Calculated properties

| Formula | Space group | Case | Functional | Remark | Result |
|---|---|---|---|---|---|
| β-phase Si₃N₄ (0001) surface with areal densities of 6.0 NH₂/nm² and 6.0 NH/nm² | - | band of the Mo-C stretch of C bonded to Mo and O (mixed with the torsion of NH2 bonded to Si; the lower in wavenumber of 2 such; one mode per cell) at the reacting site after the step Mo(CO)6 → Mo(CO)5* + CO, A_cell = 1.5 nm² | DFT (PBEsol) | such values missed their lab check in r2SCAN+rVV10; the product may have lower forms; less sure, as it couples to atoms that were held | harmonic wavenumber 433 cm-1 |
| interstitially incorporated Rh in amorphous GeS₂ | - | charge state q = +1, arithmetic mean over cells | DFT (r2SCAN) | a learned potential made the glass | Bader charge of Rh (at the transition state of migration) 0.36 e; net spin moment (at the transition state of migration) 0.0 μB; distance from Rh to its nearest atom (at the transition state of migration) 2.25 Å; strain energy of the glass (at the transition state of migration) 1.05 eV |
| silicon vacancy (V_Si) near the interface of SiO₂ with (110)-oriented Si₀.₇₅Ge₀.₂₅ coherently strained to silicon | - | 0.8 Å from interface 1 on the Si₀.₇₅Ge₀.₂₅ side, at a site with 1 O and 3 Si nearest neighbours | hybrid DFT (HSE06) | one site in one model; a charge may be bound only by the small cell | net spin moment (charge state 0) 0.00 μB; shortest distance across the vacancy, O-Si (charge state 0) 1.62 Å |
| free-standing wz-ZnO(0001) (bulk space group P6_3mc, thickness of 6 cation layers) | - | 2×2 slab, positive and negative faces covered with OH⁻ and H⁺, respectively, at 3 per 36 Å² each | r2SCAN+rVV10 | not checked against measurements; unsure, as the film's gap is nearly or fully closed in r2SCAN+rVV10; includes the effect of the field from its faces' net charge; the bare film is only metastable | energy change from the bare film (per pair of charges put on the faces, taking up H2O, negative if favorable) -1.637 eV |
| Si(100)-(2×1), with one H on each dimer atom | - | those unreacted Si-H bonds that were held in place (4 per cell) around the step Si-H* + Mo(NtBu)2(NMe2)2 → Si-Mo(NtBu)2(NMe2)* + HNMe2, 1.2 nm² cell | finite-field PBEsol | not checked against measurements; each bond is taken as a local mode | summed infrared intensity of their stretches (before the step, field normal to the surface) 55 km/mol |
| bare Nb(110) following iodine adsorption, 1.1 × 10¹⁴ cm⁻² I added | - | reaction I(g) → I(surface), A = 0.92 nm² per surface cell | r2SCAN+rVV10 | this method missed its lab check | mean reaction energy (from zero up to this coverage) -4.30 eV |
| bare tetragonal SrTiO3(001), TiO2-ended | - | ordered monolayer of the phosphonic acid C6H7O3P (R-PO(OH)2 → RPO3H* + H*, R = phenyl, H* on a surface anion), 1-molecule cell, 3.3 molecules/nm² | BEEF-vdW on rev-vdW-DF2 geometries | not checked against measurements | reaction energy per molecule (from the uncoated surface and the gas, negative if favourable) -2.90 eV |
| rutile germanium dioxide | - | vanadium-for-germanium substitution, charge 0, spin 1/2, about D2h symmetry, nucleus: Ge with 6 O at 1.87 to 1.92 Å, 2.89 Å from the atom with the most spin, mean of 2 alike | DD-PBE0 on HSE06 geometries | - | quadrupole coupling eQVzz/h of ⁷³Ge -19.0 MHz; net spin on the atom (in its Voronoi cell) 0.009 electrons |
| HCOOH adsorbed on Ru(0001) precovered with 1.3 (Cp) per nm² | - | 1.59 nm² cell | r2SCAN+rVV10//rev-vdW-DF2 | the same calculation in rev-vdW-DF2 missed its lab check on clean surfaces | adsorption energy (negative if bound) -1.01 eV |
| titanium trialuminide | I4/mmm, no. 139 | bromine interstitial migration, resting configuration: Br on an Al site, Al pushed out, highest-energy saddle for in-plane (001) diffusion, Br bonded to 3 Al and 2 Ti, Al atoms shifted from lattice positions | DFT (r2SCAN) | rough, from a coarse k-mesh | relaxation volume 33.4 Å³ |
| 4H-SiC | P63mc | B on Si's site next to Sc on Si's site, 4H polytype, charge -1, spin 1/2, on the hexagonal site of Si and the quasi-cubic site of Si, about Cs symmetry, nucleus: C with 1 B at 1.82 Å, 3 Si at 1.92 to 1.93 Å and 1 Sc at 2.81 Å, 2.97 Å from the atom with the most spin | r2SCAN on HSE06 geometries | in a test radical the isotropic part was over 25% off the all-electron value | isotropic ¹³C hyperfine coupling a 27.8 MHz; axial ¹³C hyperfine coupling b (A∥ = a + 2b) 5.32 MHz |
| amorphous indium gallium zinc oxide with an atomic ratio of In:Ga:Zn = 2:3:1 | - | O atom (bonded to 2 In and 1 Ga; 3.72 Å from the defect) at interstitial H (charge -1; as H on metal; nearest metals Ga at 1.5 Å, Ga at 2.4 Å, Ga at 2.8 Å, Ga at 3.1 Å and Ga at 3.3 Å) | LAK on r2SCAN geometries | such values missed their lab check; a learned potential made the glass; usually not the lowest form at this charge; includes a lasting rearrangement of the glass | quadrupole coupling C_Q of ¹⁷O 5.68 MHz |